Crystal & Space group & Theory & Result \\
\hline
AgMg$_2$Nd & Fm$\bar{3}$m & r2SCAN meta-GGA & occupation n_5d per Nd atom 3.4; normalized first moment of the occupied Nd 5d projected density of states about E$_F$ -1.30 eV; occupation n_4d per Ag atom 9.8; normalized first moment of the occupied Ag 4d projected density of states about E$_F$ -4.59 eV \\
MoNb$_2$Ti$_6$ & P$\bar{3}$m1 & r2SCAN meta-GGA & mean net atomic charge of Ti from Bader analysis 0.68 e; mean net atomic charge of Nb from Bader analysis -0.91 e; mean net atomic charge of Mo from Bader analysis -2.30 e \\